formula & system & theory & bond length from Au to the ligand's carboxyl O [Å] & bond length from Au to water [Å] \\
\hline
aqueous [Au(C2H3O2)(H2O)] & linear, singlet, ligand bound by 1 carboxyl O; ligand, in any protonation state: acetate & B3LYP-D4/C-PCM with no outer waters & 2.025 & 2.089 \\